pair of neutral Li and Cs atoms in vacuum, lowest-energy state found, classical scattering from the repulsive branch, Li incident on Cs at rest, as a function of laboratory energy by scalar-relativistic r2SCAN (remark: not checked against measurements) => elastic stopping cross section at 105 eV 25.5 eV Å², elastic stopping cross section at 316 eV 38.2 eV Å², elastic stopping cross section at 1052 eV 52.5 eV Å², elastic stopping cross section at 3157 eV 61.9 eV Å²
pair of neutral S and Ir atoms in vacuum, lowest-energy state found, classical scattering from the repulsive branch, S incident on Ir at rest, as a function of laboratory energy by scalar-relativistic r2SCAN (remark: not checked against measurements) => elastic stopping cross section at 117 eV 112 eV Å², elastic stopping cross section at 350 eV 218 eV Å², elastic stopping cross section at 1167 eV 393 eV Å², elastic stopping cross section at 3500 eV 604 eV Å²
an isolated pair of neutral Fe and I atoms, lowest electronic state found, classical scattering by the repulsive part of the potential, I striking Fe at rest, by laboratory energy by scalar-relativistic r2SCAN (remark: not checked against measurements) => elastic stopping cross section at 327 eV 621 eV Å², elastic stopping cross section at 982 eV 1170 eV Å², elastic stopping cross section at 3272 eV 2090 eV Å², elastic stopping cross section at 9817 eV 3320 eV Å²
an isolated pair of neutral Nb and I atoms, lowest electronic state found, classical scattering by the repulsive part of the potential, Nb striking I at rest, by laboratory energy by scalar-relativistic r2SCAN (remark: not checked against measurements) => elastic stopping cross section at 173 eV 484 eV Å², elastic stopping cross section at 520 eV 902 eV Å², elastic stopping cross section at 1732 eV 1620 eV Å², elastic stopping cross section at 5196 eV 2620 eV Å²
pair of neutral Rb and Re atoms in vacuum, lowest-energy state found, classical scattering from the repulsive branch, Rb incident on Re at rest, as a function of laboratory energy by scalar-relativistic r2SCAN (remark: not checked against measurements) => elastic stopping cross section at 146 eV 318 eV Å², elastic stopping cross section at 438 eV 614 eV Å², elastic stopping cross section at 1459 eV 1160 eV Å², elastic stopping cross section at 4377 eV 1920 eV Å²
pair of neutral Sc and La atoms in vacuum, lowest-energy state found, classical scattering from the repulsive branch, La incident on Sc at rest, as a function of laboratory energy by scalar-relativistic r2SCAN (remark: not checked against measurements) => elastic stopping cross section at 409 eV 701 eV Å², elastic stopping cross section at 1227 eV 1290 eV Å², elastic stopping cross section at 4090 eV 2210 eV Å², elastic stopping cross section at 12269 eV 3410 eV Å²
pair of neutral Mg and Y atoms in vacuum, lowest-energy state found, classical scattering from the repulsive branch, Y incident on Mg at rest, as a function of laboratory energy by scalar-relativistic r2SCAN (remark: not checked against measurements) => elastic stopping cross section at 466 eV 593 eV Å², elastic stopping cross section at 1397 eV 961 eV Å², elastic stopping cross section at 4658 eV 1550 eV Å², elastic stopping cross section at 13974 eV 2150 eV Å²
pair of neutral Cr and Tc atoms in vacuum, lowest-energy state found, classical scattering from the repulsive branch, Cr incident on Tc at rest, as a function of laboratory energy by scalar-relativistic r2SCAN (remark: not checked against measurements) => elastic stopping cross section at 153 eV 244 eV Å², elastic stopping cross section at 459 eV 482 eV Å², elastic stopping cross section at 1531 eV 933 eV Å², elastic stopping cross section at 4593 eV 1460 eV Å²
pair of neutral Na and Ir atoms in vacuum, lowest-energy state found, classical scattering from the repulsive branch, Na incident on Ir at rest, as a function of laboratory energy by scalar-relativistic r2SCAN (remark: not checked against measurements) => elastic stopping cross section at 112 eV 76.7 eV Å², elastic stopping cross section at 336 eV 141 eV Å², elastic stopping cross section at 1120 eV 242 eV Å², elastic stopping cross section at 3359 eV 363 eV Å²
pair of neutral Ar and Sn atoms in vacuum, lowest-energy state found, classical scattering from the repulsive branch, Sn incident on Ar at rest, as a function of laboratory energy by scalar-relativistic r2SCAN (remark: not checked against measurements) => elastic stopping cross section at 397 eV 685 eV Å², elastic stopping cross section at 1191 eV 1200 eV Å², elastic stopping cross section at 3972 eV 2070 eV Å², elastic stopping cross section at 11915 eV 3030 eV Å²
pair of neutral Mg and Sb atoms in vacuum, lowest-energy state found, classical scattering from the repulsive branch, Sb incident on Mg at rest, as a function of laboratory energy by scalar-relativistic r2SCAN (remark: not checked against measurements; the basis may hold a barely bound electron too tightly) => elastic stopping cross section at 18029 eV 2690 eV Å²
pair of neutral H and Li atoms in vacuum, lowest-energy state found, classical scattering from the repulsive branch, Li incident on H at rest, as a function of laboratory energy by scalar-relativistic r2SCAN (remark: not checked against measurements) => elastic stopping cross section at 788 eV 37.4 eV Å², elastic stopping cross section at 2365 eV 29.8 eV Å²